Computed values

gas-phase dissociative electron attachment e⁻ + Rh(allyl) → Rh⁻ + allyl
functional: ωB97M-V//ωB97X-D3(BJ)
remark: not checked against measurements; an atom's spin-orbit lowering may be too small
thermochemical threshold energy at 0 K: 2.05 eV

β-Si<sub>3</sub>N<sub>4</sub>, Zn<sub>Si</sub> center, charge 0, spin 1, about Cs symmetry, nucleus: Si with 4 N at 1.72 to 1.75 Å, 1.75 Å from the atom with the most spin, mean of 2 alike
functional: PBEsol on HSE06 geometries
net spin on the atom (in its Voronoi cell): 0.005 electrons

Cl adatom on freestanding monolayer 1T-SnSe<sub>2</sub>
functional: dielectric-dependent range-separated hybrid r2SCAN
remark: one charge is never the lowest in HSE06 (negative U); such values missed their lab check
transition level above valence band (+1/0): 1.41 eV
transition level below conduction band (+1/0): 0.95 eV
transition level relative to the vacuum level (+1/0): -5.64 eV
transition level above valence band (0/-1): 1.46 eV
transition level below conduction band (0/-1): 0.90 eV
transition level relative to the vacuum level (0/-1): -5.59 eV

gaseous Ti(tBu)Cl3
functional: PBE0-D3(BJ)
dipole moment: 2.89 D
HOMO energy: -7.56 eV
calculated HOMO-LUMO gap: 4.76 eV
zero-point energy: 326.2 kJ/mol
standard entropy at 298 K: 455 J/(mol K)
harmonic wavenumber of the strongest infrared band: 496 cm-1

gas-phase reaction Al(CH3)2Cp → Al(CH3)2 + Cp
functional: CCSD(T)//PBE0-D3(BJ)
remark: not checked against measurements
reaction enthalpy at 298 K: 334.1 kJ/mol

Li<sub>7</sub>Ge<sub>2</sub> (Cmmm, #65), r2SCAN-optimized geometry with lattice parameters c < a < b
functional: DFT-r2SCAN
ballistic conductance per area (across the (111) plane): 0.204 ×10¹⁵ S/m²

diamond cubic Si (Fd-3m, #227), H<sub>i</sub>–Zn<sub>Si</sub> center, charge 0, spin 1/2, about C1 symmetry, nucleus: Si with 3 Si at 2.32 to 2.35 Å and 1 Zn at 2.39 Å, with the most spin
functional: DFT-HSE06
remark: probably depends on the cell's size; the isotropic part lacks core polarization
principal ²⁹Si hyperfine value (smallest in size): -24.0 MHz
principal ²⁹Si hyperfine value (middle in size): -24.9 MHz
principal ²⁹Si hyperfine value (largest in size): -101 MHz

CH<sub>2</sub>N* → CH<sub>2</sub>* + N* on Ru(0001)
functional: rev-vdW-DF2
remark: not checked against measurements
reaction energy (each species adsorbed separately): -0.39 eV

SiO<sub>2</sub>/Si(001) (model 2), Si atom (bonded to 1 F at 1.58 Å and 3 O at 1.60 to 1.62 Å; bonded to the added F; 2.5 Å into the amorphous SiO2 from the interface) at an O vacancy with added 2 F (charge 0; 0.4 Å into the amorphous SiO2 from the interface) in a stack
functional: PBEsol ΔSCF on HSE06 geometries
remark: atoms' shifts narrowly missed their lab check; one small model of the interface; the frozen core made Si's shifts 12% too large in test molecules
core-level Si 2p binding-energy shift (relative to the same atom without the defect): 0.41 eV
initial-state part of the Si 2p shift (relative to the same atom without the defect): 0.10 eV
final-state (screening) part of the Si 2p shift (relative to the same atom without the defect): 0.31 eV

1T-HfS<sub>2</sub>-monolayer-supported Ni4 cluster, most favorable adsorption geometry found, cluster unreacted with the surface
functional: DFT-PBEsol
remark: the same calculation in r2SCAN+rVV10 missed its lab check
binding energy per atom against isolated adatoms (positive if bound): -0.40 eV
energy to detach one atom as an isolated adatom: -0.50 eV
energy per atom relative to the bulk metal: 0.61 eV
binding energy per atom against free atoms (positive if bound): 4.85 eV
energy to split into adsorbed clusters of 2 and 2 atoms: 0.23 eV

antipolar Pbca phase of ZrO<sub>2</sub> with Mn substituted on 6.25% of the cation sites and 3.12% of the O sites vacant for charge compensation, unstressed, disorder represented by a single Zr<sub>30</sub>Mn<sub>2</sub>O<sub>62</sub> quasirandom cell
functional: r2SCAN+rVV10
mean Bader charge of Mn: 1.51 e
mean Bader charge of Zr: 2.68 e
mean Bader charge of O: -1.35 e

adsorbate-free Pt(111), one impact of a neutral 4 eV Xe atom, θ<sub>i</sub> = 45° from the normal, impact parameters b<sub>1</sub> = 1.63 Å and b<sub>2</sub> = 1.95 Å (both top-layer Pt), T<sub>s</sub> = 0 K, at F<sub>max</sub> on the projectile
functional: PBEsol on r2SCAN geometries
remark: not checked against measurements; one trajectory, not a mean
potential energy (relative to the slab at rest and the projectile far away): 1.12 eV

gas-phase DEA channel SiCl<sub>2</sub>(thf) + e⁻ → SiCl<sub>2</sub>⁻ + THF, thf: tetrahydrofuran
functional: ωB97M-V//ωB97X-D3(BJ)
remark: not checked against measurements
thermochemical threshold energy at 0 K: -0.27 eV

asymmetric 27.8° grain boundary (2 -8 7)/(-10 4 1) (Σ13) in CsCl-type RhAl
functional: RPBE
remark: not checked against measurements; a lower structure may exist
grain boundary energy: 1.52 J/m²

gaseous NbCl4, name: niobium tetrachloride
functional: ωB97M-V without VV10//ωB97X-D3(BJ)
remark: not checked against measurements
mean static electronic polarizability: 14.9 Å³

Ti(CH3CH(CH2)CH3)(CH3)Cl2 adsorbed on Al-terminated γ-TiAl(110)
functional: optB88-vdW//rev-vdW-DF2
remark: the same calculation in rev-vdW-DF2 missed its lab check
formation energy (against Ti(s), CH4(g), HCl(g) and H2(g)): -1.68 eV

Be-doped monoclinic Hf<sub>0.5</sub>Zr<sub>0.5</sub>O<sub>2</sub> (P21/c) with Be on 3.12% of cation sites and charge-compensating vacancies on 1.56% of O sites, unstressed, disorder represented by a single Zr<sub>16</sub>Hf<sub>15</sub>BeO<sub>63</sub> quasirandom cell
functional: DFT-r2SCAN
remark: not checked against measurements
mean optical permittivity: 4.63

gas-phase reaction AlMe3 + HF → AlMe2F + CH4
functional: ωB97M-V//PBE0-D3(BJ)
remark: not checked against measurements; the reactants first form a complex; the barrier from the reactants' complex may be much higher
activation enthalpy at 298 K (one step, from separated reactants): -27.7 kJ/mol
Gibbs energy of activation at 298 K and 1 bar (one step, from separated reactants): 14 kJ/mol
Gibbs energy of activation at 500 K and 1 bar (one step, from separated reactants): 42 kJ/mol
Gibbs energy of activation at 700 K and 1 bar (one step, from separated reactants): 71 kJ/mol

amorphous SiCN:H with a hydrogen content of 39 at.% (simulation cell Si<sub>36</sub>N<sub>22</sub>C<sub>28</sub>H<sub>54</sub>), reaction Si-CH3 + NH3 → Si-NH2 + CH4 of one molecule with one Si-CH3 bond, avg. over 3 typical bond sites
functional: r2SCAN on r2SCAN+rVV10 geometries
remark: barely checked against measurements; the glass is a bond-switching model; probably about 0.2 eV too low, to judge by coupled cluster on molecules; at some sites it includes the molecule's move from another atom, where it may react more easily
activation barrier (from the molecule's lowest state beside the bond): 1.34 eV

CNH* → CN* + H* on Co(0001)
functional: optB88-vdW//rev-vdW-DF2
remark: not checked against measurements
reaction energy (each species adsorbed separately): -0.37 eV

perovskite LaScO3, (111) film at -2% biaxial strain, space group P21/c
functional: DFT-PBEsol
remark: not checked against measurements
calculated band gap: 3.90 eV

layered hexagonal (held flat) ZnO with Mg on 50% of the cation sites, clamped to the wurtzite phase's (0001) plane at +3% biaxial strain, one quasi-random Zn24Mg24O48 cell
functional: DFT-r2SCAN
remark: not checked against measurements
energy relative to the wurtzite film: 32.7 meV per formula unit

amorphous In-Zn-O with In:Zn = 1:1, Zn atom (bonded to 5 O; 2.83 Å from the defect) at interstitial H (charge -1; as H on metal; nearest metals Zn at 1.7 Å, In at 1.8 Å, Zn at 2.7 Å, Zn at 2.8 Å and Zn at 2.8 Å)
functional: DFT-r2SCAN
remark: such values missed their lab check; a learned potential made the glass; usually not the lowest form at this charge
quadrupole coupling C_Q of ⁶⁷Zn: 10.4 MHz
field-gradient asymmetry η: 0.72

second transition state in the aqueous cleavage of the Si-O bond of Si(OH)2F-OH by F⁻, 3 further explicit waters, etchant at 1 mol/L, associative path; at this point: Si-O breaks and H transfer
functional: B3LYP-D4/C-PCM
Si-O distance (bond to the leaving group): 2.279 Å
magnitude of the imaginary frequency: 130 cm-1

HfZrO<sub>4</sub> (Cmmm, #65), N<sub>O</sub> center, at the 4g position coordinated by 1 Hf and 2 Zr atoms, mean bond length 2.10 Å
functional: DFT-HSE06
remark: not checked against measurements
emission width at 300 K (electron capture at charge 0): 0.71 eV

He–Fe pair (neutral atoms, isolated), most stable electronic state found, plus sign indicates excess positive charge on the Fe side
functional: scalar-relativistic r2SCAN
dipole moment (0.6 Å apart): 2.13 D
dipole moment (0.7 Å apart): 1.97 D
dipole moment (0.8 Å apart): 1.63 D
dipole moment (0.9 Å apart): 1.11 D
dipole moment (1 Å apart): 0.42 D
dipole moment (1.1 Å apart): -0.33 D

cubic SrTiO<sub>3</sub>, B<sub>i</sub> center
functional: DFT-HSE06
distance from the B atom to its nearest neighbour, O (charge +3): 1.36 Å

pseudomorphic Ru/Co(0001)
functional: RPBE
remark: the same calculation in r2SCAN+rVV10 missed its lab check on wetting
energy per atom to add monolayer 1 from the unstrained bulk metal (negative if it wets): 0.57 eV
energy per atom to add monolayer 2 from the unstrained bulk metal: 0.48 eV
energy per atom to add monolayer 3 from the unstrained bulk metal: 0.51 eV
change in surface energy from the first monolayer, against the bulk metal: 1.68 J/m²
binding energy per atom of the first monolayer against free atoms (positive if bound): 5.40 eV
energy per atom to bury the first monolayer under the substrate's top layer: 0.09 eV

the aqueous equilibrium [Ru(H2O)6]³⁺ + C9H6NO⁻ ⇌ [Ru(C9H6NO)(H2O)4]²⁺ + 2 H2O, ligand, in any protonation state: 8-hydroxyquinolinate
functional: r2SCAN-D4/SMD//B3LYP-D4 with 12 explicit outer waters
remark: the same calculation in ωB97M-V/SMD missed its lab check; the method's mean absolute error on like measurements is 1.9 log units
log10 of the binding constant at 25 °C: 21.3

α-cristobalite SiO<sub>2</sub>(101) surface with a single-silanol density of 4.9 nm⁻², reaction O-Zr(NMe2)3* + H → O-Zr(NMe2)2* + HNMe2 (ligand's removal by a hydrogen atom; following O-H* + Zr(NMe2)4 → O-Zr(NMe2)3* + HNMe2; the grafted Zr is bonded to one O and one OH of the surface), 1.63 nm² surface cell
functional: r2SCAN+rVV10
remark: not checked against measurements; a lower path may exist
transition-state energy (relative to the separated reactants): -0.46 eV

gas-phase dissociative electron attachment e⁻ + Ir(cod) → Ir⁻ + cod, cod: 1,5-cyclooctadiene
functional: ωB97M-V//ωB97X-D3(BJ)
remark: not checked against measurements; far from the other functionals
thermochemical threshold energy at 0 K: 1.59 eV

crystalline silicon (Fd-3m) with 9.2×10²⁰ cm⁻³ of arsenic impurities occupying 1.85% of the lattice sites, neutral dopants in a periodic supercell, undoped r2SCAN lattice parameters, without SOC
functional: DFT-r2SCAN
remark: not checked against measurements
Fermi level above the conduction band edge (undoped host with as many electrons in rigid bands): 0.260 eV
density of states at the Fermi level (undoped host with as many electrons in rigid bands): 6.4e+21 per eV per cm³